## h-BN, complex formed by a B antisite on the N site and a Mg atom occupying a B lattice site, at the measured lattice, charge +2, spin 1/2, about Cs symmetry, nucleus: Mg with 3 N at 2.15 to 2.18 Å and 1 B at 2.28 Å, part of the defect, 2.28 Å from the atom with the most spin
HSE06 results
remark: the isotropic part lacks core polarization
²⁵Mg Fermi contact term a_iso: -24.9 MHz
b(²⁵Mg) = (A∥ − a)/2: -0.57 MHz

## near-interface Si_C defect in Al2O3/4H-SiC(0001), C-face (000-1) 4H-SiC/Al2O3 interface 2, 0.5 Å into the 4H-SiC, 1O+3Si coordination
HSE06 results
remark: one site in one model; a metastable level; involves a charge that breaks a bond of the interface's own; not converged with the cell's size; this method missed its lab check
optical transition level for charge -1 → -2 above EV of 4H-SiC: 1.82 eV
E(q = -2, geometry of q = -1) − E(q = -2, relaxed geometry): 0.57 eV
optical transition level for charge -2 → -1 above EV of 4H-SiC: 0.75 eV
E(q = -1, geometry of q = -2) − E(q = -1, relaxed geometry): 0.51 eV
offset ΔQ of the potential energy minima in the configuration coordinate diagram, -1/-2: 1.2 amu^½ Å